Simulation summary

r2SCAN predicts that the O-site N dopant in amorphous InGaZnO (In/Ga/Zn = 3/1/1) (O site, d(In–O) = 2.03, 2.06, 2.09 Å in the defect-free cell) (remark: a learned potential made the glass; not checked against measurements, and a related check on crystals missed; a single hole may be bound too weakly; one site in one model) has an E_c − ε(+/0) of 0.12 eV, an E_c − ε(0/-) of -0.05 eV, an ε(+/0) − E_v of 0.94 eV and an ε(0/-) − E_v of 1.12 eV.
HISS gives the O-site Cl dopant in amorphous InGaZnO (In/Ga/Zn = 2/1/2) (O site originally coordinated by Ga (1.82 Å) and three In (2.17, 2.27 and 2.31 Å)) (remark: a learned potential made the glass; not checked against measurements; one site in one model) an E_c − ε(+/-) of -0.80 eV.